rev-vdW-DF2 gives the reaction Rh(acac)(CO)2* + H* → Rh(CO)2* + Hacac* on Rh(211) precovered with 11.2 H per nm² (1.78 nm² cell, Hacac: acetylacetone (enol), acac: acetylacetonate) (remark: the barrier may be too low, as DFT didn't follow the whole path; DFT didn't follow the whole path) a Rh-O distance in the transition state (breaking bond) of 2.43 Å, a O-H distance in the transition state (forming bond) of 1.38 Å, a magnitude of the transition state's imaginary frequency (rigid slab) of 784 cm-1, a net Bader charge on the adsorbate in the transition state of -0.36 e and a zero-point correction to the forward barrier of -0.08 eV.